- non-crystalline SiO<sub>2</sub> with 4.1 surface OH groups per square nanometer, HfCl4 adsorbed on a full inhibitor layer of benzotriazole (bound by benzotriazole + OH* → C6H4N3* + H2O; 2.1 per nm²), surface cell area 1.45 nm²: ωB97M-V//r²SCAN+rVV10 (remark: not checked against measurements; one patch of a glass that a learned potential made; the slab has a lower form) energy of molecular adsorption, with negative values meaning bound -1.22 eV